Computed values

With SevenNet-0 (machine-learned potential), we obtain for AgSnGaF6 (P312) ((11-20) in-plane biaxial strain of -1%) an energy relative to the unstrained cell of 0.004 meV/atom and a mean in-plane stress, positive in tension of -0.038 GPa. Calculations on LuCuO2 (P63/mmc) (-1.5% biaxial strain in the (10-10) plane, other dimensions held) with SevenNet-l3i5 (machine-learned potential) yield an energy relative to the unstrained cell of 6.901 meV/atom and a mean in-plane stress, positive in tension of -5.252 GPa. With SevenNet-l3i5 (machine-learned potential), we obtain for ZnHgTe2 (P3m1) (+3% biaxial strain parallel to (11-20), zero out-of-plane strain) an energy relative to the unstrained cell of 15.08 meV/atom and a mean in-plane stress, positive in tension of 2.278 GPa. Calculations on CaPb2SnTe4 (P4/mmm) ((001) in-plane biaxial strain of -2.4%) with r2SCAN meta-GGA yield an energy relative to the unstrained cell of 15.87 meV/atom and a mean in-plane stress, positive in tension of -3.346 GPa. Calculations on Sc2GaAlN4 (P4/mmm) ((001) in-plane biaxial strain of +1.2%) with PET-OMat-S+D3(BJ) (machine-learned potential) yield an energy relative to the unstrained cell of 3.900 meV/atom and a mean in-plane stress, positive in tension of 4.914 GPa. Calculations on GaAl3N4 (Amm2) (uniaxially strained by +1% along [100]) with r2SCAN meta-GGA yield an energy relative to the unstrained cell of 1.032 meV/atom and a uniaxial stress, positive in tension of 3.153 GPa. With r2SCAN+rVV10, we obtain for β-As2Te3 (R-3m) (+0.8% biaxial strain in the (0001) plane) an energy relative to the unstrained cell of 0.988 meV/atom and a mean in-plane stress, positive in tension of 0.715 GPa. Calculations on Sc2InN3 (Immm) ((010) in-plane biaxial strain of +0.8%) with DFT (PBEsol) yield an energy relative to the unstrained cell of 1.587 meV/atom and a mean in-plane stress, positive in tension of 2.874 GPa. With r2SCAN+D3(BJ), we obtain for Mo2SSe2Te (R3m) ((0001) in-plane biaxial strain of +1.2%) an energy relative to the unstrained cell of 3.995 meV/atom and a mean in-plane stress, positive in tension of 2.519 GPa. Calculations on InGaB2N4 (I-42m) ((110) in-plane biaxial strain of +1.6%) with DFT (PBEsol) yield an energy relative to the unstrained cell of 7.614 meV/atom and a mean in-plane stress, positive in tension of 8.403 GPa. With PET-OMat-S (machine-learned potential), we obtain for Cd2Sn2P3Sb (C2) ((010) in-plane biaxial strain of +1.5%) an energy relative to the unstrained cell of 2.812 meV/atom and a mean in-plane stress, positive in tension of 0.998 GPa. With PET-MAD-S 1.6 (machine-learned potential), we obtain for Na2LiAg3C6 (R32) (+2.25% strain along [11-20], no Poisson relaxation) an energy relative to the unstrained cell of 0.707 meV/atom and a uniaxial stress, positive in tension of 0.549 GPa. Calculations on MgGeP2O8 (C2/m) (uniaxially strained by +2% along [001]) with DFT (PBEsol) yield an energy relative to the unstrained cell of 1.360 meV/atom and a uniaxial stress, positive in tension of 2.018 GPa. Calculations on ZrAuCu4 (F-43m) ((111) in-plane biaxial strain of -0.8%) with PET-MAD-S 1.6 (machine-learned potential) yield an energy relative to the unstrained cell of 1.479 meV/atom and a mean in-plane stress, positive in tension of -2.189 GPa. Calculations on SrCaO2 (I4_1/amd) (uniaxially strained by -1.5% along [110]) with r2SCAN+D3(BJ)-ATM yield an energy relative to the unstrained cell of 1.800 meV/atom and a uniaxial stress, positive in tension of -2.512 GPa. With DFT (PBEsol), we obtain for CuGaSeTe (I2_12_12_1) (+2.4% biaxial strain parallel to (100), zero out-of-plane strain) an energy relative to the unstrained cell of 10.99 meV/atom and a mean in-plane stress, positive in tension of 2.883 GPa. With DFT (PBEsol), we obtain for stannite Cu2HgSnS4 ((001) in-plane biaxial strain of +0.75%) an energy relative to the unstrained cell of 0.518 meV/atom and a mean in-plane stress, positive in tension of 0.534 GPa. Calculations on omega-phase titanium (+1.5% strain along [0001], no Poisson relaxation) with MEAM (force field) yield an energy relative to the unstrained cell of 2.333 meV/atom and a uniaxial stress, positive in tension of 2.770 GPa. Calculations on CsYHgF6 (P312) (+2% strain along [0001], no Poisson relaxation) with r2SCAN meta-GGA yield an energy relative to the unstrained cell of 0.533 meV/atom and a uniaxial stress, positive in tension of 0.375 GPa. With OFR2, we obtain for Mg2Sc2Ni (I4/mmm) ((001) in-plane biaxial strain of -2%) (remark: doubtful) an energy relative to the unstrained cell of 3.599 meV/atom. With r2SCAN meta-GGA, we obtain for HfZrGe2O8 (I-4m2) ((100) in-plane biaxial strain of +1.5%) an energy relative to the unstrained cell of 7.793 meV/atom and a mean in-plane stress, positive in tension of 6.915 GPa. Calculations on MgCN2 (magnesium cyanamide) (R-3m) ((0001) in-plane biaxial strain of -2%) with MACE-MPA-0 (machine-learned potential) yield an energy relative to the unstrained cell of 6.573 meV/atom and a mean in-plane stress, positive in tension of -4.636 GPa. With DFT (PBEsol), we obtain for BiO2 (bismuth dioxide) (C2/c) (uniaxially strained by +3% along [001]) an energy relative to the unstrained cell of 3.186 meV/atom and a uniaxial stress, positive in tension of 1.954 GPa. With r2SCAN meta-GGA, we obtain for PbTiF6 (Fm-3m) (-3% uniaxial strain along [001]) an energy relative to the unstrained cell of 8.946 meV/atom and a uniaxial stress, positive in tension of -5.080 GPa. Calculations on TaMnIrAl (F-43m) (+1.5% uniaxial strain along [111]) with LAK yield an energy relative to the unstrained cell of 3.554 meV/atom and a uniaxial stress, positive in tension of 5.308 GPa. With r2SCAN meta-GGA, we obtain for PbCd2SeTe2 (Cm) (uniaxially strained by -0.75% along [010]) an energy relative to the unstrained cell of 0.200 meV/atom and a uniaxial stress, positive in tension of -0.239 GPa. With HSE06 hybrid DFT, we obtain for A15 niobium-germanium (uniaxially strained by -1.5% along [110]) (remark: doubtful) an energy relative to the unstrained cell of -2.104 meV/atom. Calculations on double perovskite NaLa2TaO6 (uniaxially strained by +1% along [100]) with PET-MAD-S 1.6 (machine-learned potential) yield an energy relative to the unstrained cell of 0.617 meV/atom and a uniaxial stress, positive in tension of 1.458 GPa. With DFT (PBEsol), we obtain for wurtzite aluminum antimonide (P6_3mc) ((0001) in-plane biaxial strain of -1.5%) an energy relative to the unstrained cell of 5.100 meV/atom and a mean in-plane stress, positive in tension of -1.866 GPa. Calculations on Ga3AlN4 (R3m) (uniaxially strained by +0.8% along [11-20]) with DFT (PBEsol) yield an energy relative to the unstrained cell of 0.627 meV/atom and a uniaxial stress, positive in tension of 2.244 GPa. With MACE-MPA-0 (machine-learned potential), we obtain for NiCoO2 (R-3m) ((0001) in-plane biaxial strain of +3.6%) an energy relative to the unstrained cell of 13.59 meV/atom and a mean in-plane stress, positive in tension of 4.218 GPa. Calculations on antifluorite lithium telluride (-1.5% biaxial strain parallel to (001), zero out-of-plane strain) with SevenNet-0 (machine-learned potential) yield an energy relative to the unstrained cell of 1.549 meV/atom and a mean in-plane stress, positive in tension of -0.724 GPa.